| crystal | symmetry | case | method | remark | result |
|---|---|---|---|---|---|
| silicon | #227 | in tension along [111], other stresses relaxed | DFT-r2SCAN | - | E_strain at tensile strain ε = 15% 221.8 meV atom⁻¹; E_strain at tensile strain ε = 17.5% 285.9 meV atom⁻¹; E_strain at tensile strain ε = 20% 351.0 meV atom⁻¹; E_strain at tensile strain ε = 22.5% 414.5 meV atom⁻¹ |
| Ru(PF3)3(g) dissociating to Ru(PF3)2(g) and PF3(g) | - | - | B2GP-PLYP-D3(BJ)//ωB97X-D3(BJ) | not checked against measurements; a ground state's spin is unsure | ΔE_diss(0 K) 2.05 eV |
| Ir(111), with a quarter layer of O in fcc hollows (2×2) | - | surface Ir atom (bonded to 9 Ir, and to C of the adsorbate; 1.2 Å below the adsorbate-free surface's top heavy atom) beside intact adsorbed benzene, coverage 0.98 per nm² | r2SCAN+rVV10 | a bond of the surface opens | shortest Ir–Ir bond length 2.68 angstrom; longest Ir–Ir bond length 2.76 angstrom; Ir–C(ads) bond length 2.14 angstrom |
| wurtzite GaN | P63mc | interstitial Zn, with the pure elements as reservoirs | rev-vdW-DF2 with HSE06 band edges | a lower state may be missing; not checked against measurements | formation energy (EF = Eg/2) 4.35 eV; stable charge state q at midgap EF 2 e |
| benzene adsorbed on bare α-Al2O3(0001) | - | coverage 0.73 per nm², intact | ωB97M-V//r2SCAN+rVV10 | - | adsorption energy E_ads (negative = exothermic) -1.05 eV |
| dissociation of adsorbed cyclo[CH(SiH2)CHCHCHCH] into adsorbed Cp and SiH2 on Si-terminated PtSi(011) (lattice parameters b < a < c) | - | - | rev-vdW-DF2 | not checked against measurements | ΔrE for separately adsorbed species 0.55 eV |
| coincidence interface of RuAl(110) with O-terminated α-quartz SiO2(0001) | - | matched at 10:6 surface cells, rotated by 0°, SiO2 strained by 1.1% and -1% | DFT-r2SCAN | an idealized interface; a lower structure may exist; the partner has distorted; the interface was relaxed in a higher electronic state | minimum Al-O separation across the interface 1.73 angstrom; minimum Al-Si separation across the interface 2.64 angstrom; minimum Ru-O separation across the interface 2.17 angstrom; minimum Ru-Si separation across the interface 3.04 angstrom |
| bixbyite indium(III) oxide | #206 | iron-for-indium substitution (Fe_{In}), charge +1, spin 2, on the In site with 6 O at a mean 2.19 Å, about C2 symmetry, nucleus: Fe with 6 O at 1.87 to 2.15 Å, part of the defect and with the most spin | DD-PBE0 on HSE06 geometries | transition-metal guests' couplings missed their lab check; the orbital term is left out, and may be large | isotropic component of the ⁵⁷Fe A tensor -14.8 MHz; ⁵⁷Fe dipolar hyperfine parameter A_dip (A∥ = A_iso + 2A_dip) 2.59 MHz |
| rutile titania | #136 | ruthenium-for-titanium substitution (Ru_{Ti}) | r2SCAN with HSE06 band edges | less sure for a partly filled d or f shell; the host's gap is unsure | (1-/2-) level relative to the valence band maximum 2.47 eV; (1-/2-) level's depth below the conduction band minimum 0.91 eV |
| β-Si3N4(0001) surface terminated with 6.0 NH2 and 6.0 NH per nm² | - | band of the bend of NH bonded to two Si (the 3rd highest in wavenumber of 4 such; one mode per cell) at the reacting site after the step N-H* + Si(nPr)Cl3 → N-Si(nPr)Cl2* + HCl, 1.5 nm² cell | DFT-PBEsol | not checked against measurements; the product may have lower forms | IR intensity per cell with the field normal to the surface 5.3 km/mol |
| the aqueous reaction HCl + Sn(OH)3(OSn(OH)3) → SnCl(OH)3 + Sn(OH)4 | - | undissociated molecules at 1 mol/L in pure water, no explicit solvent | PBE0-D3(BJ)/SMD//B3LYP-D4 | checked against only a few measurements | Gibbs free energy of reaction at 25 °C -70.0 kJ mol⁻¹ |
| rutile-type TiO2 with 1 Ge substituted for Ti per 16 formula units | - | stress-free, space group Fmmm, the ideal rutile cell's axes a ≤ b | PBEsol on r2SCAN+rVV10 geometries | this method missed its lab check | aa component of the electronic dielectric tensor 7.09; b-axis optical permittivity 7.09; electronic (ion-clamped) permittivity along c 8.49 |
| hydroxylated monoclinic ZrO2(-111), with 4.5 bridging OH per nm² | - | reaction MoCp2H2 → MoH(C5H5)2* + H* (MoCp2H2 = bis(cyclopentadienyl)dihydridomolybdenum), 1.33 nm² cell | rev-vdW-DF2//r2SCAN+rVV10 | r2SCAN+rVV10 missed its lab check on barriers; includes a rearrangement of the surface | energy barrier with respect to the adsorbed state 2.28 eV |
| dissociative attachment of a free electron to GeI4 (gas phase, products GeI3⁻ and I) | - | - | PBE0-D3(BJ)//ωB97X-D3(BJ) | not checked against measurements | thermodynamic threshold (T = 0 K) -1.39 eV |
| reaction Co(CO)3(NO)* → Co(CO)3* + NO* on Si-terminated CoSi2(111) precovered with 3.6 CO per nm² | - | 1.12 nm² cell | rev-vdW-DF2 | this method missed its lab check on clean surfaces' barriers; the path may rise further; only an estimate, as no saddle converged | energy barrier for the surface reaction from the adsorbed initial state 0.87 eV; transition-state level on the energy profile, with the gas-phase reactant as zero 0.43 eV |
| Cu single atom + V_Se(top) + V_Se(bottom), nearest pair, in free-standing 1T-HfSe2 monolayer | - | - | r2SCAN+rVV10 | this method missed its lab check; the empty opening is metastable | maximum binding energy over all sites, relative to the free atom (positive = bound) 4.00 eV; relative energy of the permeation transition state (reference: isolated atom) -3.28 eV; relative energy of the deepest site (zero: Cu atom in its bulk) 0.13 eV; relative energy of the pass-through transition state (zero: Cu atom in its bulk) 0.85 eV; energy relative to an adatom on the pristine sheet at its deepest site -1.13 eV; saddle-point energy for permeation through the sheet, relative to an adatom on the pristine sheet -0.41 eV |